Simulation summary

| compound | system | theory | remark | In 3d chemical shift in binding energy, referenced to the average of all In sites in the defect-free film [eV] |
|---|---|---|---|---|
| non-crystalline In–Ga–Zn oxide with [In]:[Ga]:[Zn] = 4:2:3 | In atom (with a share of the trapped electrons; neighbours O at 2.13, 2.18, 2.36, 2.38 and 2.58 Å; nearest metal In at 2.84 Å; 1.78 Å from the defect) at an O vacancy holding one H (charge -1; as H on metal; the missing O was bonded to 2 In and 1 Ga; nearest metals In at 1.8 Å, In at 1.8 Å, Ga at 2.1 Å, In at 3.1 Å and Ga at 3.2 Å) | LAK ΔSCF on r2SCAN geometries | not checked against measurements; a learned potential made the glass; it may ionize in a larger cell; metals trap two of the electrons, and in HSE06 such forms are almost never as stable as charge +1; without the cell's charged background, about 0.2 eV higher per unit of positive charge | -0.43 |